solid Er2(C2H12B2N)6 (C2H12B2N has SMILES [BH3-][N+]([BH3-])(C)C), molecular crystal, space group Pna21, 4 formula units per primitive cell, an ordered model of a disordered crystal
functional: rev-vdW-DF2
mean Er-B bond length: 2.700 Å
shortest intermolecular C-H contact: 2.66 Å
shortest intermolecular H-H contact: 2.13 Å
shortest intermolecular B-H contact: 2.95 Å